Computed values

Within RPBE, an adsorbed Rh atom on fcc-Rh(111) (without surface reconstruction) (remark: the same calculation in r2SCAN missed its lab check) is found to have a migration energy Em of 0.17 eV and an activation energy of diffusion, formation plus migration of 1.45 eV.
Within DFT-PBEsol, V_Ti-mediated Ag_Ti diffusion in C54 titanium disilicide (path: the lowest for long-range travel along one line) (remark: not checked against measurements) is found to have a diffusion energy barrier of 4.32 eV.
Within DFT-r2SCAN, diffusion of the Si vacancy in bulk NiSi2 (remark: this method missed its lab check) is found to have an energy barrier for migration of 1.38 eV.
diffusion of the O vacancy along the (-111) twin boundary in monoclinic ZrO2 (in the +2 charge state) was studied in DFT-HSE06 (remark: not checked against measurements; no finite-size charge correction; the two grains differ in potential), where its migration energy barrier in the [101] direction equals 0.85 eV, its in-plane diffusion barrier ⊥ [101] equals 1.06 eV and its lowest activation energy for migration along the boundary minus that in the bulk equals 0.10 eV.
Ge migration by the interstitial mechanism in alpha-Al2O3 (R-3c) (path: the lowest for long-range travel within one plane, charge 0) was studied in DFT-HSE06 (remark: not checked against measurements), where its diffusion energy barrier equals 1.98 eV, its volume of migration, defined as +∂Em/∂p equals 5.8 Å³, its ∂Em/∂ε_biax in the (001) plane, tensile strain positive equals -175 meV/%, its minimum strain derivative of the migration barrier over orientations, uniaxial stress along [100] (tensile strain positive) equals -164 meV/% and its max. dE_m/dε over orientations (uniaxial stress ∥ [100], tensile ε > 0) equals 79 meV/%.
Diffusion of interstitial Mn in TiN (titanium(III) nitride) (Fm-3m, No. 225) was studied in RPBE on r2SCAN geometries (remark: not checked against measurements), where its migration energy for three-dimensional diffusion equals 0.72 eV and its dissolution energy of Mn at the rate-limiting saddle point (reference: bulk manganese) equals 7.20 eV.
Si on Ni's site paired with one Ni vacancy in Ni2Si (Pnma) was studied in DFT-r2SCAN (remark: this method missed its lab check on diffusion in compounds), where its activation energy for migration along [100] equals 1.44 eV, its Ea for diffusion ∥ a, including the formation energy, stoichiometric material at 300 °C equals 4.51 eV, its diffusion barrier along [100] with the lowest metastable state along the pathway as the energy zero equals 1.28 eV, its Em along b equals 1.33 eV, its E_f + Em for diffusion along [010], stoichiometric crystal at 300 °C equals 4.40 eV and its b-direction migration barrier Em (reference: lowest metastable intermediate on the path) equals 0.95 eV.
Diffusion of interstitial Ru in Zr (zirconium) (P63/mmc, No. 194) was studied in optB86b-vdW on r2SCAN geometries (remark: not checked against measurements; activation energies built on it missed their lab check), where its migration energy for three-dimensional diffusion equals 0.28 eV.
the Al adatom on Al-terminated D513 Cu2Al3(0001) (without surface reconstruction) was studied in RPBE (remark: the same calculation in r2SCAN missed its lab check on pure metals' adatoms; another, rearranged cut of this plane is lower; this ideal face wouldn't be stable in equilibrium), where its migration energy Em equals 0.78 eV.
In migration by the vacancy mechanism in Al (Fm-3m) (path: the lowest for long-range travel, on Al's site, paired with a vacancy of Al) was studied in DFT-PBEsol, where its diffusion energy barrier equals 0.70 eV.
Diffusion of interstitial Ta in HfN (hafnium(III) nitride) (Fm-3m, No. 225) was studied in optB86b-vdW on r2SCAN geometries (remark: not checked against measurements), where its migration energy for three-dimensional diffusion equals 1.56 eV and its dissolution energy of Ta at the rate-limiting saddle point (reference: bulk tantalum) equals 13.10 eV.
Within PBEsol on r2SCAN geometries, migration of the Co vacancy in CoSi2 (cobalt disilicide) (Fm-3m, No. 225) (self-diffusion) (remark: not checked against measurements; activation energies built on it missed their lab check) is found to have a migration energy for three-dimensional diffusion of 2.53 eV.
Within DFT-HSE06, diffusion of the Al interstitial or interstitialcy along the Σ13 (510)[001] symmetric tilt grain boundary in diamond-cubic Si (in the +1 charge state) (remark: not checked against measurements; no finite-size charge correction) is found to have a migration energy barrier in the [001] direction of 1.57 eV and a migration energy barrier in the [1-50] direction of 1.46 eV.
Vacancy-mediated Ru diffusion in Re (rhenium) (P63/mmc, No. 194) (substituting for Re, as a complex with a vacant Re site) was studied in PBEsol on r2SCAN geometries (remark: not checked against measurements), where its migration energy for three-dimensional diffusion equals 2.01 eV, its highest saddle-point energy for solute jumps, relative to the most stable solute–vacancy pair equals 2.01 eV and its Eb(solute–vacancy), with Eb > 0 for attraction equals 0.03 eV.
Pd on Al's site paired with one Al vacancy in PdAl (P213) was studied in DFT-PBEsol (remark: the same calculation in r2SCAN missed its lab check on diffusion in compounds), where its diffusion energy barrier equals 1.16 eV and its Ea of diffusion including the defect formation energy, stoichiometric compound at 300 °C equals 4.45 eV.
V_Ir-mediated Mg_Ir diffusion in Ir (iridium) (path: the lowest for long-range travel) was studied in RPBE, where its diffusion energy barrier equals 2.51 eV.
Diffusion of interstitial Ni in Ge (germanium) (path: the lowest for long-range travel, charge 0) was studied in DFT-r2SCAN (remark: an unconfirmed saddle), where its diffusion energy barrier equals 0.35 eV.
Within DFT-r2SCAN, a single Ni vacancy on Si-terminated NiSi(011) (MnP type) (unreconstructed surface, lowest-energy termination) (remark: this method missed its lab check on pure metals' adatoms; a lower path may exist; may not be converged with the cell's size) is found to have a barrier height for migration crosswise to [100] of 1.14 eV and a ΔEf + ΔEm for diffusive transport perpendicular to [100], stoichiometric crystal at 300 °C of 1.91 eV.
Within DD-PBE0, diffusion of the O vacancy in bulk rock-salt MgO (in the 0 charge state) (remark: not checked against measurements; not relaxed in its magnetic state) is found to have an energy barrier for migration of 4.95 eV.
Within DFT-r2SCAN, Ni migration by the interstitial mechanism in 4H-SiC (P63mc) (path: the lowest for long-range travel within one plane, charge 0) (remark: not checked against measurements) is found to have a diffusion energy barrier of 1.80 eV, a volume of migration, defined as +∂Em/∂p of 5.0 Å³, a ∂Em/∂ε_biax in the (001) plane, tensile strain positive of -52 meV/%, a minimum strain derivative of the migration barrier over orientations, uniaxial stress along [100] (tensile strain positive) of -68 meV/% and a max. dE_m/dε over orientations (uniaxial stress ∥ [100], tensile ε > 0) of 2 meV/%.
a surface Hf vacancy on Al/Hf-terminated HfAl(111) (CrB structure) (unreconstructed surface, lowest-energy termination) was studied in DFT-PBEsol (remark: the same calculation in r2SCAN missed its lab check on pure metals' adatoms; its lowest form is Al vacancy plus Al on Hf's site), where its activation energy for migration along [10-1] equals 1.72 eV, its activation energy for diffusion along [10-1] (formation + migration), stoichiometric crystal at 300 °C equals 2.49 eV and its barrier height for diffusion in the [10-1] direction (lowest metastable state on the path taken as zero) equals 1.53 eV.
Within RPBE, Si vacancy in Mo5Si3 (I4/mcm) (remark: the same calculation in r2SCAN missed its lab check on diffusion in compounds) is found to have a c-axis migration barrier of 0.85 eV and an activation enthalpy for diffusion parallel to c, ΔHf + ΔHm, at stoichiometry and 300 °C of 2.17 eV.
Within HSE06 on r2SCAN geometries, diffusion of interstitial Co in WC (tungsten monocarbide) (P-6m2, No. 187) (remark: not checked against measurements; a hybrid on so coarse a k-mesh is unreliable in a metal) is found to have a migration barrier within the (001) plane of 3.24 eV.
Within DFT-PBEsol, the Si vacancy on Si/Ti-terminated Mn5Si3-type Ti5Si3(10-10) (ideal cut, lowest-energy termination) (remark: the same calculation in r2SCAN missed its lab check on pure metals' adatoms; uses lower magnetic states in which it wasn't relaxed) is found to have an activation energy for migration along [001] of 2.54 eV and an activation energy for diffusion along [001] (formation + migration), stoichiometric crystal at 300 °C of 3.11 eV.